Simulation summary

- ordered In0.6Ga0.4As0.2Sb0.8 [C2], Cd_Ga center (site 2 of 2), 1 in 6: HSE06 hybrid DFT energy of substitution 0.78 eV
- BaSr2Sc2O6 [I4/mmm], Bi substituting for Sr, 1 in 6: DFT (PBEsol) energy of substitution 5.01 eV
- ilmenite-type zinc metatitanate, Hg_Zn center, 1 in 8: DFT-LDA (remark: doubtful: it includes the strain energy of another functional's geometry) energy of substitution 3.08 eV
- NiV2Se6 [C2/m], Ti_V center, 1 in 6: MS-B86bl (remark: doubtful: it includes the strain energy of another functional's geometry) energy of substitution -0.92 eV